DFT results

Compound	Space group	Case	experiment	Functional	Remark	Calculated energy band gap [eV]
KHS	Pmc2<sub>1</sub>	-	-	hybrid DFT (HSE06)	-	4.14
AlSiO3	P-31m	+1% uniaxial strain along [1-100]	-	AM05	-	5.19
CrB-type TaB	-	biaxially strained by +0.5% in the (001) plane	unstrained TaB (Cmcm): band gap = 0 eV (a metal, no gap)	SOGGA	-	0.00
SrRh2O6	P-31m	-	-	hybrid DFT (HSE06)	-	0.00
AuPbBi	P3m1	+2% biaxial strain in the (0001) plane, other dimensions held	-	hybrid DFT (HSE06)	-	0.00
AuMn	P4/mmm	at the lattice parameters of MnPd	unstrained AuMn (phase not stated): band gap = 0 eV (metallic, no gap)	r2SCAN+rVV10	-	0.00
BiNi<sub>4</sub>Ag<sub>4</sub>	I4/mmm	-	-	hybrid DFT (HSE06)	-	0.00
Al<sub>4</sub>Nb<sub>2</sub>Lu	I4/mmm	biaxially strained by +1% in the (001) plane	-	vdW-DF2	-	0.00
Sn<sub>2</sub>HfS<sub>2</sub>Se<sub>4</sub>	Cm	+2.4% [010] uniaxial strain	-	HSE06+D3	-	1.29
Ag<sub>4</sub>Pd<sub>4</sub>La<sub>3</sub>	Immm	at the lattice parameters of La<sub>3</sub>Pd<sub>4</sub>Zn<sub>4</sub>	-	hybrid DFT (HSE06)	-	0.00
C<sub>4</sub>H<sub>7</sub>N<sub>3</sub>S<sub>2</sub>	P2<sub>1</sub>/c	-	-	rMS-RPBEl	doubtful: the cells may differ in a second way, such as a distortion that only some of them made, so their differences needn't come from the stated change	1.95
W<sub>4</sub>CrSc	Cm	under an applied pressure of 1.5 GPa	-	hybrid DFT (HSE06)	-	0.00
CO<sub>2</sub>	Cmce	-	-	HSE06+D3(BJ)	-	8.37
AlGa<sub>6</sub>Hg	P4/mmm	under an applied pressure of 10 GPa	-	DFT-LDA	-	0.00
C6H9N3S2	P21	+2.4% biaxial strain in the (001) plane, other dimensions held	-	HSE06+D3(BJ)	-	2.98
LaCuSTe	R-3m	-	-	hybrid DFT (HSE06)	-	1.65
Co<sub>2</sub>Fe<sub>3</sub>	P-3m1	-4.5% biaxial strain parallel to (0001), zero out-of-plane strain	-	DFT (r2SCAN)	-	0.00
BiFe<sub>5</sub>Se<sub>4</sub>	Immm	-	-	DFT (PBEsol)	not the ground state; doubtful: it relaxed to a cell whose proportions differ from the given one's by over 8%	0.00
ordered Mo<sub>0.5</sub>W<sub>0.5</sub>Co<sub>2</sub>Ni	Cmmm	biaxially strained by -1.2% in the (010) plane	-	hybrid DFT (HSE06)	-	0.00
Pt3Al	Cmmm	-	-	DFT-LDA	-	0.00
SiSn	I-4	+1.6% biaxial strain in the (001) plane	-	GW (G0W0@HSE06)	-	0.86
Rh<sub>2</sub>CrCd	P4/mmm	-	-	r2SCAN+SOC	-	0.00
Au<sub>3</sub>Pd<sub>4</sub>Cr	I4/mmm	-	-	DFT-LDA	-	0.00
SnSi<sub>4</sub>CGe<sub>4</sub>	I-4m2	-	-	TM	-	0.00